formula & symmetry & method & result \\
\hline
orthorhombic Ba4NiZn3 & Pmm2, #25 & r²SCAN & σ_abs/V for a small spherical nanoparticle in water at λ = 400–700 nm 36 μm²/μm³; σ_abs/V for a small spherical nanoparticle in water at λ = 700–1350 nm 7.3 μm²/μm³ \\
monoclinic Pd8As2Te & C2/m, #12 & r²SCAN & absorptive part ε2 of the interband dielectric function averaged from 800 to 2500 nm 43 \\
BiMgCo3O8 & R-3m & r2SCAN+U & average Bader volume per Bi atom 14.8 Å3; average Bader volume per Mg atom 4.5 Å3; average Bader volume per Co atom 7.1 Å3; average Bader volume per O atom 13.1 Å3 \\
Ni2ZrSb & P63/mmc & r²SCAN & ωp 3.16 eV; √⟨v_F²⟩ 2.86 ×10⁵ m/s; ρλ 15.9 ×10⁻¹⁶ Ω m²; minimum plasma frequency 1.88 eV; maximum plasma frequency 3.63 eV; ρ × λ (best axis) 12.4 ×10⁻¹⁶ Ω m² \\